[LDA] hafnium dioxide (P-3m1, trigonal): theoretical E_gap = 4.49 eV [experiment: HfO2 (phase not stated): band gap 5.6 eV]
[PBE] GaGeTe, neutral Te vacancy in a sheet, 24-atom cell (remark: doubtful): ionization potential = 4.58 eV
[HSE06] GeC (P3m1): theoretical largest E_g near the Fermi energy = 2.676 eV, theoretical highest occupied to lowest unoccupied eigenvalue gap = 2.676 eV
[PBE] Zr2TiN3 (P-3m1): electronic density of states near the Fermi level (within about 0.2 eV) = 0.335 states/eV per atom
[LDA] Cr3Fe2 (C2/m, monoclinic) (remark: doubtful): electronic density of states near the Fermi level (within about 0.2 eV) = 1.206 states/eV per atom
[PBEsol] TiSnP2N6 (Imm2): V/N = 13.3 Å^3/atom
[MACE-MPA-0 (machine-learned potential)] NbWTe4 (P-6m2), neutral W vacancy, 24-atom cell, from the pure elements (remark: doubtful: it includes the strain energy of another functional's geometry): E_f = 1.24 eV
[r2SCAN] (110)-oriented cubic cadmium selenide surface (F-43m, cubic), 10.9 Å film: surface energy σ = 0.37 J m-2
[PET-OMat-S+D3(BJ) (machine-learned potential)] CuPt-ordered Ga2PAs (R3m), neutral Ga interstitial, 28-atom cell, from the pure elements: E_f = 2.80 eV
[MACE-MPA-0 (machine-learned potential)] WVS2Te2 (P-6m2, hexagonal), Nb_V center, 1 in 4 (remark: doubtful: it includes the strain energy of another functional's geometry): substitutional energy = 0.07 eV
[SevenNet-0 (machine-learned potential)] TaW2Mo2 (I4/mmm, tetragonal) (remark: without LO-TO splitting): highest Γ-point phonon frequency = 185 cm-1
[revPBE] Ta2WPtSiGe3 (Pm, monoclinic) (remark: doubtful: it includes the strain energy of another functional's geometry): energy of mixing ΔE_mix (reference states: Ta2WPtSi4 and Ta2WPtGe4, both in space group Pm) = 1.213 meV per atom
[HSE06@PBE] Tl2Al2SSe3 (P3m1): theoretical E_gap = 1.24 eV
[r2SCAN] BaRh2 (Fd-3m, cubic), neutral C_i center, 24-atom cell, Ba-rich (remark: doubtful): E_f = -1.33 eV
[PBEsol] ordered Mg0.25Zn0.75O (P3m1, trigonal): unit-cell edge length a = 3.251 Å, cell length c = 20.73 Å
[PBEsol] (110)-oriented RuIrGaAl surface (P4mm, tetragonal), 6.3 Å film: electronic density of states near the Fermi level (within about 0.2 eV) = 0.934 states/eV per atom